4H-silicon carbide (P6₃mc, no. 186), vanadium on the Si site complexed with a C vacancy defect, 4H polytype, charge 0, spin 1/2, on the hexagonal site of C and the hexagonal site of Si, about Cs symmetry, nucleus: V with 3 C at 2.05 Å, part of the defect and with the most spin
functional: r2SCAN on HSE06 geometries
remark: transition-metal guests' couplings missed their lab check; the orbital term is left out, and may be large
isotropic ⁵¹V hyperfine coupling a: 8.98 MHz
axial ⁵¹V hyperfine coupling b (A∥ = a + 2b): -38.2 MHz

diamond-cubic germanium (Fd3̄m, no. 227), vanadium interstitial, at the measured lattice, charge +1, spin 2, about Td symmetry, nucleus: V with 10 Ge at 2.57 to 2.87 Å, part of the defect and with the most spin
functional: r2SCAN on HSE06 geometries
remark: transition-metal guests' couplings missed their lab check; a mean over unlike nuclei or directions; the orbital term is left out, and may be large
isotropic ⁵¹V hyperfine coupling a: -20.5 MHz
axial ⁵¹V hyperfine coupling b (A∥ = a + 2b): 0.00 MHz

monoclinic hafnium oxide, vanadium on the Hf site, charge 0, spin 1/2, about C1 symmetry, nucleus: V with 7 O at 1.84 to 2.34 Å, part of the defect and with the most spin
functional: r2SCAN on HSE06 geometries
remark: transition-metal guests' couplings missed their lab check; the orbital term is left out, and may be large
isotropic ⁵¹V hyperfine coupling a: -104 MHz
axial ⁵¹V hyperfine coupling b (A∥ = a + 2b): 88.5 MHz